Calculated properties

Y$_{4}$AuAl$_{3}$(110) [P4/mmm], t$_{film}$ = 10.1 Å by r2SCAN+SOC (remark: doubtful: it includes the strain energy of another functional's geometry) -> γ$_{surf}$ 1.1 J m⁻²
Pt$_{2}$PdGe [Fmmm] by DFT-r2SCAN -> lattice parameter a 7.708 angstrom, cell parameter along the b axis 7.794 angstrom, c-axis length 8.041 angstrom
CoPtSe$_{4}$, Ga dopant on a Co site in a sheet, 1 out of 6 by DFT (LDA) -> work function 5.7 eV
MgZrPd$_{2}$(110) [P4/mmm], t$_{film}$ = 4.5 Å by DFT-PBEsol -> work function 3.7 eV
Mn$_{2}$Pd$_{3}$ [I4/mmm], Pt dopant on a Pd site (next to 5 Mn and 9 Pd), doped with 16.7% platinum by DFT-PBEsol (remark: not the ground state) -> net spin magnetic moment per cell 17.71 μ_B, largest on-site spin moment 3.891 μ_B
ZrTiSeTe$_{3}$ [Pm], Fe dopant on a Ti site, doped with 25% iron by MS1 -> DOS near E$_{F}$ (about ±0.4 eV) 0.359 states/eV per atom, spin polarization near E$_{F}$ 11.98 %, net spin magnetic moment per cell 2.583 μ_B, largest on-site spin moment 2.716 μ_B
Pd3V2S8 [P-3m1] by PET-MAD-S 1.6+D3(BJ) (machine-learned potential) (remark: doubtful: it relaxed to a cell whose proportions differ from the given one's by over 8%) -> ΔE$_{f}$ -0.7 eV/atom
ScHfZr$_{6}$ [Amm2], neutral Zr antisite on the Sc site, 32-atom host supercell by DFT-r2SCAN -> mean outward relaxation of the nearest neighbours around the defect -0.002 angstrom, max. displacement of host atoms 0.013 angstrom
Sr2RhCoSi2 [P-4m2] by DFT-PBEsol -> bulk modulus B$_{0}$ 39 GPa
1T-titanium disulfide, Ni dopant on a Ti site, 1 out of 9 by r2SCAN+rVV10 -> lattice parameter a 3.393 angstrom, c-axis length 5.755 angstrom, average distance from the dopant site to its 6 nearest neighbors 2.307 angstrom, change in cell volume per atom -0.791 %
Fe$_{3}$RuGa$_{2}$ [P1] by PET-OMat-S (machine-learned potential) -> volume 13 Å3/atom
TiWN$_{2}$ [P3m1], neutral W vacancy (site 2 of 2), 32-atom host supercell by DFT-r2SCAN -> DOS near E$_{F}$ (about ±0.4 eV) 0.518 states/eV per atom
Fe$_{2}$TlS$_{2}$(100) [I4/mmm], t$_{film}$ = 7.3 Å by DFT-r2SCAN -> work function 4.3 eV
LaAl2C2 [P-3m1] by MACE-MPA-0 (machine-learned potential) -> ΔE$_{f}$ -0.3 eV/atom
Ge3Si2 [Imm2], neutral Si interstitial, 30-atom cell, Ge-rich by DFT-r2SCAN (remark: doubtful) -> E$_{f}$ 4.4 eV
Ce$_{3}$TiSb$_{5}$ [P6$_{3}$/mcm], Cd dopant on a Sb site (8-fold site), 1 out of 20 by DFT-PBEsol -> substitution energy 1.0 eV
MnB$_{2}$TiO$_{6}$ [R$\bar{3}$] by DFT-r2SCAN -> lattice parameter a 4.701 angstrom, c-axis length 14.85 angstrom
zinc-blende beryllium polonide(110), t$_{film}$ = 10.3 Å by HISS+SOC -> computed E$_{g}$ 1.5 eV
CaPtAs [Pmc2$_{1}$], Sc dopant on a Ca site (next to 4 As and 6 Pt), 1 out of 8 by DFT-r2SCAN -> lattice parameter a 4.319 angstrom, cell parameter along the b axis 8.633 angstrom, c-axis length 6.714 angstrom, average distance from the dopant site to its 10 nearest neighbors 2.988 angstrom, change in cell volume per atom -2.094 %
BaCa$_{2}$Au$_{2}$ [Cmc2$_{1}$] by mBEEF (remark: doubtful: it includes the strain energy of another functional's geometry) -> ΔE$_{f}$ -0.7 eV/atom
TlSe-type InGaTe2 [I4/mcm], Sn substituting for In, 1 in 8 by WC -> computed HOMO-LUMO gap 0.000 eV
Ca$_{2}$ScBiO$_{6}$(010) [P2$_{1}$/c], t$_{film}$ = 5.8 Å by MS1 -> electron affinity χ 3.7 eV
Ga3AlAs4 [P3m1], (11-20) surface, 6.0 Å film by DFT-r2SCAN -> γ$_{surf}$ 0.7 J m⁻²
NaCu$_{3}$ZrTeSeS$_{2}$ [Cm] by DFT-HSE06 -> calculated density 4.594 g/cc, avg. NN distance r$_{NN}$ 2.478 angstrom, lattice parameter a 8.113 angstrom, cell parameter along the b axis 8.703 angstrom, c-axis length 5.902 angstrom, ∠(a, c) of the conventional cell 93.03 degrees